First-principles data

| Crystal | Space group | Theory | ΔH_f [eV per atom] | measured |
|---|---|---|---|---|
| Cr3Fe5Bi8O24 | P1 | r2SCAN+U | -1.65 | - |
| SrO3 | Aea2 | DFT (r2SCAN) | -1.51 | - |
| Mo2NaKO4 | C2/m | r2SCAN+U | -1.92 | - |
| Mg2Zn3Br6O8H8 | P-1 | r2SCAN+rVV10 | -1.28 | - |
| W7Sc8Gd8TeO48 | P1 | DFT (r2SCAN) | -3.18 | - |
| InSb2Se | C2/m | optB86b-vdW | -0.18 | - |
| GaGe2AsTe6 | R3 | r2SCAN+rVV10 | -0.10 | - |
| Zr3C2Bi | P63/mmc | DFT (r2SCAN) | -0.86 | - |
| PdRb6Cs2 | P-3m1 | r2SCAN+rVV10 | 0.07 | - |
| Fe3Ga2Si3 | P-1 | DFT (r2SCAN) | -0.15 | - |
| Si3H4 | I-42d | DFT (r2SCAN) | 0.05 | - |
| CsRbHfWB2O9 | P21 | DFT (r2SCAN) | -2.72 | - |
| TaP (tantalum phosphide) | P-6m2 | DFT (r2SCAN) | -1.01 | - |
| RuV2Si | F-43m | DFT (r2SCAN) | -0.55 | - |
| K3Co8Te8 | P4/mmm | DFT (r2SCAN) | -0.29 | - |
| Sr3Al2O6 (tristrontium aluminate) | P21212 | hybrid DFT (HSE06) | -3.03 | Sr3Al2O6 (Pa-3): formation enthalpy = -844.79 kcal/mol (298 K) |
| LaSeS | P4bm | DFT (r2SCAN) | -2.10 | - |
| half-Heusler SnAuMg | F-43m | DFT (PBEsol) | -0.47 | - |
| V4ZnSe8 | F-43m | DFT (r2SCAN) | -0.93 | - |
| NaLaSn2(P2Se6)(P2S6) | P1 | DFT (r2SCAN) | -0.69 | - |
| Bi2FeCrO6 | R3 | r2SCAN+U | -1.69 | - |
| Ca2Sb2Te2S3 | P-3m1 | HSE06+D3 | -1.17 | - |
| cubic ruthenium diselenide | - | DFT (r2SCAN) | -0.52 | formation enthalpy = -170.55 kJ/mol |
| NaBa2CoN2 | P42/mnm | DFT (r2SCAN) | -0.46 | - |